compound	symmetry	case	method	remark	result
Mn$_2$CoZn	P4mm, No. 99	-	PBEsol+DMFT	-	largest screened d-shell local moment in the paramagnetic phase 3.512 μ_B; instantaneous d-shell moment (maximum over sites) 3.655 μ_B
HfTi$_2$N$_2$	Immm, No. 71	-	PBEsol+DMFT	-	largest screened d-shell local moment in the paramagnetic phase 0.090 μ_B; instantaneous d-shell moment (maximum over sites) 1.506 μ_B; QP mass enhancement 1.143
ordered Sr$_{0.5}$Ba$_{0.5}$TiN$_2$	P4mm, No. 99	-	PBEsol+DMFT	-	largest screened d-shell local moment in the paramagnetic phase 0.000 μ_B; instantaneous d-shell moment (maximum over sites) 1.385 μ_B
MgRhCuSn	F$\bar{4}$3m, No. 216	-	PBEsol+DMFT	-	largest screened d-shell local moment in the paramagnetic phase 0.053 μ_B; instantaneous d-shell moment (maximum over sites) 1.025 μ_B; QP mass enhancement 1.058
L21 VRu$_2$Si	-	at 5 GPa	PBEsol+DMFT	not the ground state	largest screened d-shell local moment in the paramagnetic phase 0.705 μ_B; instantaneous d-shell moment (maximum over sites) 1.906 μ_B; QP mass enhancement 1.675
Ta$_2$MoAu	Fm$\bar{3}$m, No. 225	-	PBEsol+DMFT	-	largest screened d-shell local moment in the paramagnetic phase 0.084 μ_B; instantaneous d-shell moment (maximum over sites) 1.640 μ_B; QP mass enhancement 1.014
Ti3S2Se4	P-3m1	-	PBEsol+DMFT	-	largest screened d-shell local moment in the paramagnetic phase 0.030 μ_B; instantaneous d-shell moment (maximum over sites) 1.477 μ_B; QP mass enhancement 1.052
Rh$_2$NiZn$_4$	I4/mmm, No. 139	-	PBEsol+DMFT	-	largest screened d-shell local moment in the paramagnetic phase 0.028 μ_B; instantaneous d-shell moment (maximum over sites) 1.008 μ_B; QP mass enhancement 1.119
ZrNbAlC	P6$_3$mc, No. 186	-	PBEsol+DMFT	-	largest screened d-shell local moment in the paramagnetic phase 0.075 μ_B; instantaneous d-shell moment (maximum over sites) 1.692 μ_B; QP mass enhancement 1.037
NaZrRhSn	F-43m	-	PBEsol+DMFT	-	largest screened d-shell local moment in the paramagnetic phase 0.038 μ_B; instantaneous d-shell moment (maximum over sites) 1.190 μ_B
Ba$_2$SrRuO$_6$	I4/m, No. 87	-	PBEsol+DMFT	not the ground state	largest screened d-shell local moment in the paramagnetic phase 1.394 μ_B; instantaneous d-shell moment (maximum over sites) 2.072 μ_B; QP mass enhancement 2.201
Mn$_2$Ge	P6$_3$/mmc, No. 194	+1% biaxial strain in the (0001) plane, other dimensions held	PBEsol+DMFT	-	largest screened d-shell local moment in the paramagnetic phase 3.315 μ_B; instantaneous d-shell moment (maximum over sites) 3.520 μ_B
Ti$_2$CrN	P$\bar{3}$m1, No. 164	on the lattice of Hf2CrN	PBEsol+DMFT	-	largest screened d-shell local moment in the paramagnetic phase 4.417 μ_B; instantaneous d-shell moment (maximum over sites) 4.501 μ_B
Sr$_2$CaCo$_3$Si$_6$	C2/m, No. 12	-	PBEsol+DMFT	-	largest screened d-shell local moment in the paramagnetic phase 0.191 μ_B; instantaneous d-shell moment (maximum over sites) 1.309 μ_B; QP mass enhancement 1.247
Sr$_2$TiNbO$_6$	I4/m, No. 87	on the lattice of Sr2AlNbO6	PBEsol+DMFT	-	largest screened d-shell local moment in the paramagnetic phase 0.145 μ_B; instantaneous d-shell moment (maximum over sites) 1.434 μ_B; QP mass enhancement 1.201
CrB-type NiB	-	-	PBEsol+DMFT	-	largest screened d-shell local moment in the paramagnetic phase 0.028 μ_B; instantaneous d-shell moment (maximum over sites) 1.054 μ_B; QP mass enhancement 1.164
MnPt$_3$Ga$_2$	P$\bar{3}$m1, No. 164	-	PBEsol+DMFT	not the ground state	largest screened d-shell local moment in the paramagnetic phase 3.828 μ_B; instantaneous d-shell moment (maximum over sites) 3.937 μ_B
Ti$_4$CoAg	P4/mmm, No. 123	-	PBEsol+DMFT	-	largest screened d-shell local moment in the paramagnetic phase 0.352 μ_B; instantaneous d-shell moment (maximum over sites) 1.686 μ_B; QP mass enhancement 1.363
L21 NbRu$_2$Al	-	+1.6% uniaxial strain along [001], other dimensions held	PBEsol+DMFT	-	largest screened d-shell local moment in the paramagnetic phase 0.045 μ_B; instantaneous d-shell moment (maximum over sites) 1.650 μ_B
BaNbO$_3$	Cmmm, No. 65	on the lattice of SrNbO3	PBEsol+DMFT	-	largest screened d-shell local moment in the paramagnetic phase 0.181 μ_B; instantaneous d-shell moment (maximum over sites) 1.481 μ_B; QP mass enhancement 1.220
WRu4Al3	I4/mmm	-	PBEsol+DMFT	-	largest screened d-shell local moment in the paramagnetic phase 0.000 μ_B; instantaneous d-shell moment (maximum over sites) 1.421 μ_B; QP mass enhancement 1.100
L12 Ni$_3$Al	-	+2.4% biaxial strain in the (110) plane	PBEsol+DMFT	-	largest screened d-shell local moment in the paramagnetic phase 0.164 μ_B; instantaneous d-shell moment (maximum over sites) 1.006 μ_B; QP mass enhancement 1.707
Sr$_2$Mn$_2$OTe$_2$F$_2$	I4/mmm, No. 139	on the lattice of Sr2Mn2OSe2F2	PBEsol+DMFT	-	largest screened d-shell local moment in the paramagnetic phase 4.747 μ_B; instantaneous d-shell moment (maximum over sites) 4.773 μ_B
CdI2-type VTe$_2$	-	-4.5% biaxial strain in the (0001) plane	PBEsol+DMFT	-	largest screened d-shell local moment in the paramagnetic phase 0.905 μ_B; instantaneous d-shell moment (maximum over sites) 2.111 μ_B; QP mass enhancement 1.882